Calculated properties

According to r²SCAN, trigonal LaYCo2Ga2 (space group P-3m1) has an average volume of lanthanum atoms by Bader partitioning of 23.2 Å³, an average volume of yttrium atoms by Bader partitioning of 15.4 Å³, an average volume of cobalt atoms by Bader partitioning of 19.8 Å³ and an average volume of gallium atoms by Bader partitioning of 21.8 Å³. At the r²SCAN+rVV10 level, Cs2NiP2 (space group Cmcm) shows an average volume of cesium atoms by Bader partitioning of 36.2 Å³, an average volume of nickel atoms by Bader partitioning of 14.9 Å³ and an average volume of phosphorus atoms by Bader partitioning of 29.1 Å³. At the r²SCAN level, cubic ScMg2Ag (space group F-43m) shows an average volume of scandium atoms by Bader partitioning of 14.3 Å³, an average volume of magnesium atoms by Bader partitioning of 11.5 Å³ and an average volume of silver atoms by Bader partitioning of 42.9 Å³. At the r²SCAN level, cubic Zr4Mn7Ge6 (space group Im-3m) shows an average volume of zirconium atoms by Bader partitioning of 14.7 Å³, an average volume of manganese atoms by Bader partitioning of 13.5 Å³ and an average volume of germanium atoms by Bader partitioning of 19.7 Å³. According to r²SCAN+U+rVV10, Ag2CoF5 (space group Pbam) has an average volume of silver atoms by Bader partitioning of 15.2 Å³, an average volume of cobalt atoms by Bader partitioning of 8.7 Å³ and an average volume of fluorine atoms by Bader partitioning of 11.5 Å³. According to r²SCAN+rVV10, triclinic C6H8ClNO2 (space group P-1) has an average volume of carbon atoms by Bader partitioning of 9.0 Å³, an average volume of hydrogen atoms by Bader partitioning of 4.3 Å³, an average volume of oxygen atoms by Bader partitioning of 15.5 Å³, an average volume of nitrogen atoms by Bader partitioning of 12.8 Å³ and an average volume of chlorine atoms by Bader partitioning of 32.3 Å³. According to r²SCAN, Mg3Pd3In (space group R-3m) has an average volume of magnesium atoms by Bader partitioning of 6.5 Å³, an average volume of palladium atoms by Bader partitioning of 28.5 Å³ and an average volume of indium atoms by Bader partitioning of 21.9 Å³. At the r²SCAN+U+rVV10 level, hexagonal K3Cr2Cl9 (space group P63/m) shows an average volume of potassium atoms by Bader partitioning of 21.6 Å³, an average volume of chromium atoms by Bader partitioning of 9.0 Å³ and an average volume of chlorine atoms by Bader partitioning of 29.3 Å³. According to r²SCAN, tetragonal YCuGa3 (space group I-4m2) has an average volume of yttrium atoms by Bader partitioning of 16.4 Å³, an average volume of copper atoms by Bader partitioning of 15.9 Å³ and an average volume of gallium atoms by Bader partitioning of 18.4 Å³. According to r²SCAN, CaCuN (space group Cmcm) has an average volume of calcium atoms by Bader partitioning of 14.0 Å³, an average volume of copper atoms by Bader partitioning of 19.9 Å³ and an average volume of nitrogen atoms by Bader partitioning of 17.2 Å³. At the r²SCAN level, tetragonal FeRuRh6 (space group P4/mmm) shows an average volume of iron atoms by Bader partitioning of 10.0 Å³, an average volume of ruthenium atoms by Bader partitioning of 13.4 Å³ and an average volume of rhodium atoms by Bader partitioning of 14.2 Å³. According to r²SCAN+U, rhombohedral ScTiO3 (space group R-3) has an average volume of scandium atoms by Bader partitioning of 8.5 Å³, an average volume of titanium atoms by Bader partitioning of 8.3 Å³ and an average volume of oxygen atoms by Bader partitioning of 13.1 Å³. At the r²SCAN level, tetragonal Mg3Pd4Si (space group I4/mmm) shows an average volume of magnesium atoms by Bader partitioning of 5.4 Å³, an average volume of palladium atoms by Bader partitioning of 22.6 Å³ and an average volume of silicon atoms by Bader partitioning of 13.9 Å³. According to r²SCAN, monoclinic CuAu3Al2 (space group C2/m) has an average volume of copper atoms by Bader partitioning of 12.4 Å³, an average volume of gold atoms by Bader partitioning of 23.2 Å³ and an average volume of aluminum atoms by Bader partitioning of 6.7 Å³. At the r²SCAN+U level, trigonal TlBiMnF6 (space group P-31c) shows an average volume of thallium atoms by Bader partitioning of 32.6 Å³, an average volume of bismuth atoms by Bader partitioning of 18.5 Å³, an average volume of manganese atoms by Bader partitioning of 10.2 Å³ and an average volume of fluorine atoms by Bader partitioning of 17.8 Å³. At the r²SCAN+U level, CsFe(HPO4)F2 (space group C2221) shows an average volume of cesium atoms by Bader partitioning of 36.8 Å³, an average volume of iron atoms by Bader partitioning of 7.4 Å³, an average volume of hydrogen atoms by Bader partitioning of 1.3 Å³, an average volume of phosphorus atoms by Bader partitioning of 2.8 Å³, an average volume of oxygen atoms by Bader partitioning of 15.8 Å³ and an average volume of fluorine atoms by Bader partitioning of 15.6 Å³.